With r2SCAN, we obtain for orthorhombic permanganate of potash [Pnma, No. 62] a shear modulus μ of 7.0 GPa, a tensile modulus of 18.9 GPa, a Poisson ratio (ν) of 0.35, a crystallographic density Dx of 2.79 g/cm³, a modulus of hydrostatic compression of 20.7 GPa and an elastic anisotropy (universal index) of 3.9. Experiment gives it a density of 2.7 g/cm³ (given as specific gravity).
With r2SCAN, we obtain for tetragonal Y-Pd-Zn compound Y2Pd9Zn [P4/mmm, No. 123] a shear modulus μ of 45.6 GPa, a tensile modulus of 124 GPa, a Poisson ratio (ν) of 0.36, a crystallographic density Dx of 10.2 g/cm³, a modulus of hydrostatic compression of 145 GPa and an elastic anisotropy (universal index) of 1.4.